Computed values

[HSE06+D3(BJ)] C16H8F2N2S2 in P21/c (remark: doubtful: it includes the strain energy of another functional's geometry): enthalpy of formation = -0.10 eV atom⁻¹
[GGA-PBEsol] KAuS₂O₈ in P1̄: enthalpy of formation = -1.32 eV atom⁻¹
[SevenNet-l3i5 (machine-learned potential)] VZnCd₂Pb₃ in C2/m (remark: not the ground state): enthalpy of formation = 0.27 eV atom⁻¹
[PET-OMAD-S (machine-learned potential)] Cu₃AlTe₄ in I4̄2m: enthalpy of formation = -0.12 eV atom⁻¹
[GGA-PBEsol] HfAuMn in I4mm (remark: not the ground state): enthalpy of formation = -0.21 eV atom⁻¹
[r²SCAN] MgInBr₃ in Pnma: enthalpy of formation = -1.44 eV atom⁻¹
[DFT-LDA] Ta₂MoSi₂C₅ in P3m1, P3m1 ordering, 36% unlike pairs (remark: doubtful: it includes the strain energy of another functional's geometry): enthalpy of formation = 0.16 eV atom⁻¹
[GGA-PBEsol] CaLa₂Se₃ in P3̄m1: enthalpy of formation = -2.02 eV atom⁻¹
[RPA@PBEsol] CuIrCoSn in F4̄3m (remark: doubtful: it includes the strain energy of another functional's geometry): enthalpy of formation = -0.01 eV atom⁻¹
[PET-OMat-S (machine-learned potential)] Al₄InGaN₂ in P6̄m2: enthalpy of formation = -0.33 eV atom⁻¹
[MACE-MPA-0 (machine-learned potential)] La₂PdCuSi₄ in Amm2: enthalpy of formation = -0.75 eV atom⁻¹
[r²SCAN] Zr₃Ir₄Ge₄ in Immm: enthalpy of formation = -0.81 eV atom⁻¹
[GGA-PBEsol] Sc₆MnGeN in F4̄3m: enthalpy of formation = -0.63 eV atom⁻¹
[r2SCAN+rVV10] HfZrCu₂Ga₂ in P6̄m2, P6̄m2 ordering, 75% unlike pairs: enthalpy of formation = -0.48 eV atom⁻¹
[GGA-PBEsol] Fe5Pt6Mn in Cmmm: enthalpy of formation = -0.22 eV atom⁻¹
[OFR2] Nb₃PtO₈ in Cm (remark: doubtful: it includes the strain energy of another functional's geometry): enthalpy of formation = -2.19 eV atom⁻¹
[r2SCAN+D3(BJ)] SiH₃F in P2₁/c: enthalpy of formation = -0.81 eV atom⁻¹
[rVV10] Hf₄MoS₈Te₂ in P3m1: enthalpy of formation = -1.31 eV atom⁻¹
[r²SCAN] HfFe₆Ir in P4/mmm: enthalpy of formation = -0.08 eV atom⁻¹
[SevenNet-0 (machine-learned potential)] AuGe₄ in P3₁21 (remark: doubtful: it relaxed to a cell whose proportions differ from the given one's by over 8%): enthalpy of formation = 0.11 eV atom⁻¹
[HSE] Sc₂ZrCo₃ in P4/mmm (remark: doubtful: it includes the strain energy of another functional's geometry): enthalpy of formation = -0.45 eV atom⁻¹
[GGA-PBEsol] VSn₂ in Fddd: enthalpy of formation = -0.14 eV atom⁻¹
[r²SCAN] IrAl₂ in Fm3̄m: enthalpy of formation = -0.80 eV atom⁻¹
[MACE-MPA-0 (machine-learned potential)] Ti₄CuNi in P4/mmm: enthalpy of formation = -0.22 eV atom⁻¹